Calculated properties

triclinic C₁₆H₁₃IN₂O in No. 2 by r2SCAN with spin–orbit coupling -> r2SCAN gap with the coupling 3.22 eV
hexagonal LaAlSn in No. 187 by r2SCAN -> width of hyperbolic range 0.00 eV, mean interband ε2 from 800 to 2500 nm 43
tetragonal Sr₂Au₃Al₄Si in No. 115 by r2SCAN -> colour CIELAB (L*) 79, colour CIELAB (a*) 3, colour CIELAB (b*) 2, colour CIELAB (C*) 4
orthorhombic K₄Sb₃ in No. 63 by r2SCAN+rVV10 -> interband ε2 (3 eV) 3.9, interband ε2 (5 eV) 5.9
rhombohedral NaTl(BH₄)₂ in No. 166 by r2SCAN with spin–orbit coupling -> valence spin splitting 0.00 meV, valence spin splitting coefficient α 0.00 eV Å, conduction spin splitting 0.00 meV, conduction spin splitting coefficient α 0.00 eV Å
monoclinic Rb₂KRuO₄ in No. 5 by r2SCAN -> energy above hull 45 meV/atom, cohesive energy 3.91 eV/atom, density 3.91 g/cm³
orthorhombic RbUWO₆ in No. 74 by r2SCAN+U shifted to the HSE06 gap -> calculated onset above band gap 1.57 eV, onset of direct absorption at 10 per μm 4.26 eV, direct absorption at 589 nm 0.00 per μm, efficiency of an ideal solar cell 0.5 μm thick by direct absorption 0.4 %
cubic K₂PrIO₆ in No. 225 by r2SCAN -> formation energy -1.82 eV per atom
tetragonal LaCoPN in No. 129 by r2SCAN -> electrons per atom (filled shells, P 3p) 3.1, band centre from the Fermi level (filled shells, P 3p) -5.27 eV, electrons per atom (filled shells, N 2p) 4.0, band centre from the Fermi level (filled shells, N 2p) -4.06 eV
Hf4CoNiAs2 in Pm by r2SCAN -> states at Fermi level with spin-orbit coupling 0.45 per eV per atom
CaPt2Bi2 in P21/m by r2SCAN+rVV10 -> volume 24.5 Å³ per atom
orthorhombic ZrFeSi₂ in No. 62 by r2SCAN -> interband ε2 (3 eV) 17, interband ε2 (5 eV) 15